Computed values

Q: What does SevenNet-0 (machine-learned potential) give for the Y-Cu-Pb compound YCuPb (P6₃/mmc, no. 194) (remark: without LO-TO splitting)?
A: The highest Γ-point phonon frequency is 156 cm^-1.

Task: estimate the PET-OMat-S (machine-learned potential) result for the Ca-Pt-Pd compound CaPtPd₂ (P4/mmm, no. 123) (remark: without LO-TO splitting).
Answer: highest Γ-point phonon frequency 229 cm^-1